When monoclinic V2MnMgO6 in Cm is calculated with r2SCAN+U shifted to the HSE06 gap, the direct optical absorption onset E_onset at 1 μm⁻¹ is 3.52 eV, the theoretical offset of the absorption onset above the band gap is 0.01 eV, the direct optical absorption onset E_onset at 10 μm⁻¹ is 4.28 eV, the direct absorption coefficient at 589 nm is 0.00 per μm and the ideal solar cell efficiency for a 0.5 μm thick absorber with direct absorption only is 1.1 %.

When monoclinic zinc succinate in C2 is calculated with r2SCAN shifted to the HSE06 gap, the direct optical absorption onset E_onset at 1 μm⁻¹ is 7.09 eV, the theoretical offset of the absorption onset above the band gap is 0.20 eV, the direct optical absorption onset E_onset at 10 μm⁻¹ is 7.17 eV, the direct absorption coefficient at 589 nm is 0.00 per μm and the ideal solar cell efficiency for a 0.5 μm thick absorber with direct absorption only is 0.0 %.

When C4H6CdN8S2 in P21/c is calculated with r2SCAN+rVV10 shifted to the HSE06 gap, the direct optical absorption onset E_onset at 1 μm⁻¹ is 4.32 eV, the theoretical offset of the absorption onset above the band gap is 0.06 eV, the direct optical absorption onset E_onset at 10 μm⁻¹ is 4.53 eV, the direct absorption coefficient at 589 nm is 0.00 per μm and the ideal solar cell efficiency for a 0.5 μm thick absorber with direct absorption only is 0.0 %.

We ran r2SCAN+U shifted to the HSE06 gap on triclinic Fe3Na7O8 in P-1 and found that its direct optical absorption onset E_onset at 1 μm⁻¹ is 3.98 eV, its theoretical offset of the absorption onset above the band gap is 0.29 eV, its direct optical absorption onset E_onset at 10 μm⁻¹ is 4.48 eV, its direct absorption coefficient at 589 nm is 0.00 per μm and its ideal solar cell efficiency for a 0.5 μm thick absorber with direct absorption only is 0.2 %.